a shorted capacitor of tetragonal (P4mm) PbZr0.5Ti0.5O3 (001) between TiN(001) electrodes, 16 cation planes thick, ending in (Zr,Ti)O2 below and PbO above, ordered alloy, rock-salt TiN strained to fit the film, abrupt single-domain model, polarized away from the top interface, at the interface that the polarization points toward by r2SCAN+rVV10 (remark: not checked against measurements; the electrode is strained by up to 5.5%) -> areal density of Ti(film)–N(electrode) contacts 3.1 per nm², min. contact length (film Ti to electrode N) 2.06 Å, mean interfacial bond length between film Ti and electrode N 2.06 Å, areal density of O(film)–Ti(electrode) contacts 12.6 per nm², min. contact length (film O to electrode Ti) 2.19 Å, mean interfacial bond length between film O and electrode Ti 2.19 Å
amorphous In-Ga-Zn oxide (In:Ga:Zn = 2:1:3), Zn atom (bonded to 4 O; 2.99 Å from the defect) at an O vacancy with two H 3.6 and 3.9 Å away (charge +2; as one H on metal and a hydroxyl; the missing O was bonded to 1 In and 3 Zn; the metals nearest to the vacant site are Zn at 1.7 Å, Zn at 2.2 Å, Zn at 2.2 Å, In at 2.5 Å and Zn at 3.0 Å) by LAK on r2SCAN geometries (remark: such values missed their lab check; a learned potential made the glass; the sign means little, as η is near 1) -> QCC C_Q for Zn-67 -18.1 MHz
SiH3SiH2SiH2 adsorbed on Si-terminated MnP-type RhSi(011) (axes b < a < c) precovered with 4.4 CH2CHCH2 per nm², lateral cell area: 1.58 nm² by r2SCAN+rVV10//rev-vdW-DF2 (remark: the same calculation in rev-vdW-DF2 missed its lab check on clean surfaces; a bond is so stretched that an adsorbate may be little more than its pieces; the layer rearranges into a higher form than its reference, and a lower one may exist) -> formation energy with SiH₄(g) and H₂(g) as reference states -1.47 eV, weakening of adsorption relative to the clean surface (positive if weaker) 0.56 eV
hydroxylated wurtzite ZnO(0001), with 5.6 bridging OH per nm², B atom (bonded to 3 Cl, and to O of the surface) of intact adsorbed BCl3, coverage 0.92 per nm² by PBEsol ΔSCF on r2SCAN+rVV10 geometries (remark: its lab check passed, but had no case like this; the slab has an unscreened polarization field; the slab's own field lowers the top's lines by roughly 0.2 eV against the substrate's; at best metastable, as a reacted form is lower; a bond of the surface opens) -> B 1s BE (vs. E_vac of the adsorbate-free surface, one-point calibration to experiment) 195.42 eV
borophosphosilicate glass with three B and two P to 14 Si (modelled as Si28B6P4O75), reaction Si-O + CH3OH → Si-OCH3 + H-O of one molecule with one Si-O bond, at one 1.62 Å bond picked as typical, with the attacked Si bonded to 4 O, and the leaving O to 2 Si at an angle of 143° to the bond, in the product by r2SCAN+rVV10 (remark: the glass is a bond-switching model) -> atoms-in-molecules (AIM) charge on the Si undergoing attack 3.26 e, AIM charge on the departing oxygen atom -1.46 e, Bader charge on the O atom of the molecule -1.39 e, partial charge (Bader) on the transferred H 0.66 e
TaF₅* → TaF₄* + F* on the Si-terminated TaSi₂(101̄2) surface with 6.5 CH₃/nm² preadsorbed, lateral cell area: 1.53 nm² by RPBE//rev-vdW-DF2 (remark: the surface itself rearranges; the layer rearranges into a higher form than its reference, and a lower one may exist; getting through the layer probably has a higher barrier) -> apparent activation barrier, referenced to the gas-phase reactant 1.71 eV
amorphous In-Ga-Zn-O (In:Ga:Zn = 3:2:1), O atom (bonded to 1 Ga and 3 Zn; 3.35 Å from the defect) at an O vacancy (charge +2; the missing O was bonded to 1 In and 2 Ga; nearest metals Ga at 1.7 Å, In at 2.4 Å, Ga at 2.9 Å, Ga at 3.0 Å and In at 3.4 Å) by r2SCAN (remark: such values missed their lab check; a learned potential made the glass; includes a lasting rearrangement of the glass) -> ¹⁷O quadrupole coupling constant (C_Q) 3.80 MHz, η_Q 0.45
amorphous In-Ga-Zn-O (In:Ga:Zn = 1:1:2), O atom (bonded to 2 Ga and 1 Zn; to 1 Ga and 2 Zn without the defect; 2.66 Å from the defect) at an O vacancy with one H 4.3 Å away (charge -1; as H on metal; the missing O was bonded to 2 In and 2 Zn; the metals nearest to the vacant site are In at 1.7 Å, Zn at 1.9 Å, Zn at 2.0 Å, Zn at 2.6 Å and Zn at 3.3 Å) by r2SCAN (remark: not checked against measurements; a learned potential made the glass; it may ionize in a larger cell; metals trap two of the electrons, and in HSE06 such forms are almost never as stable as charge +1; includes a lasting rearrangement of the glass; without the cell's charged background, about 0.2 eV higher per unit of positive charge; with the core hole its sign may differ) -> initial-state O 1s core-level binding energy shift relative to the O average in the defect-free film -0.45 eV, initial-state ΔBE(O 1s) vs. the same atom without the defect 0.13 eV
trigonal LiNbO₃, Ni replacing Nb by r2SCAN (remark: this charge state isn't settled) -> distance between Ni and its nearest neighbor O in the -3 charge state 2.02 Å, displacement of Ni from the lattice site in charge state -3 0.12 Å
the reaction TiCpCl3* → Ti(cyclo[CCHCHCHCH])Cl3* + H* on Si-terminated C54-TiSi2(111) precovered with 8.8 Si per nm², 1.36 nm² cell by rev-vdW-DF2 (remark: this method missed its lab check on clean surfaces' barriers; the barrier may be far too high, as the top wasn't joined to the reactant; no saddle, as the path falls straight to the products) -> E_a along the proposed path (from the adsorbed reactant) 1.04 eV, barrier along the proposed path, relative to the gas-phase reactant 0.46 eV
HF adsorbed on Si-terminated NbSi₂(101̄2) precovered with 16.3 F per nm², lateral cell area: 1.53 nm² by optB88-vdW//rev-vdW-DF2 (remark: the same calculation in rev-vdW-DF2 missed its lab check on clean surfaces; the surface itself rearranges; the layer has a lower arrangement that the search missed; may include a further rebuilding of the surface) -> surface binding energy of the adsorbate, E_b (negative if bound) -0.30 eV, weakening of adsorption relative to the clean surface (positive if weaker) -0.07 eV
α-cristobalite SiO₂(101) slab with single (Q3) silanols at a coverage of 4.9 nm⁻², C atom (in C4H10AlO3; bonded to 2 H, C and Al) of the adsorbed product of the step O-AlEt2* + O3 → O-AlEt(OOOEt)* (earlier: AlEt3 monomer binds at O-H and loses Et as C2H6), coverage = 0.61/nm2 by r2SCAN+rVV10 (remark: the product may have lower forms) -> interatomic distance between bonded C and H atoms 1.10 Å, d_C-C 1.54 Å, interatomic distance between bonded C and Al atoms 1.94 Å, Δz above the uppermost heavy atom of the adsorbate-free surface 2.3 Å